Computed values

Within r2SCAN, TiSi4TaC6 in P3m1, no. 156 (under biaxial strain of -1.2% in the (10-10) plane) (remark: doubtful) is found to have an electron-phonon coupling constant λ of 0.737 and an electrons' mean free path at 300 K of 2.949 nm.